Crystal & Case & Method & Remark & Result \\
\hline
clean monoclinic HfO$_{2}$(001) surface & surface Hf atom (bonded to 6 O; 0.9 Å below the adsorbate-free surface's top heavy atom) beside reacted HBr (split into Br (on Hf) and H (on O)), θ = 0.95 nm⁻² & HSE06 ΔSCF on r2SCAN+rVV10 geometries & its lab check passed, but had no case like this; the surface is metastable, as it has a lower form; other products may be lower; less sure for a transition metal in a compound & core-level Hf 4f7/2 binding-energy shift (relative to the substrate's own line) 0.04 eV \\
amorphous SiO2 with 4.1 Si-CH3 per nm² & Hf atom (in a molecule with no bond to the surface; bonded to 4 N) of intact adsorbed Hf(NEtMe)4, coverage 0.69 per nm² & PBEsol ΔSCF on r2SCAN+rVV10 geometries & not checked against measurements; one small patch, and a learned potential made the glass; less sure for a transition metal in a compound & core-level Hf 4f7/2 binding-energy shift (relative to Hf bonded to 4 N in gaseous Hf(NEtMe)4) -0.67 eV \\
hydrogen-passivated Si(100)-2×1 surface with a single H on every dimer atom & Hf atom (in Cl3Hf; bonded to 3 Cl, and to Si of the surface) of the adsorbed product of the step Si-H* + HfCl4 → Si-HfCl3* + HCl, θ = 0.85 nm⁻² & PBEsol ΔSCF on r2SCAN+rVV10 geometries & not checked against measurements; the product may have lower forms; less sure, as electrons probably drifted into a level that the hole pulls down; less sure for a transition metal in a compound & core-level Hf 4f7/2 binding-energy shift (relative to Hf bonded to 4 Cl in gaseous HfCl4) -2.58 eV \\